Computed values

Cs2Rb3CuSb2 [R3m, no. 160] was studied in HSE06, where its energy of mixing from Cs5CuSb2 and Rb5CuSb2 in the R-3m structure equals -10.94 meV/atom.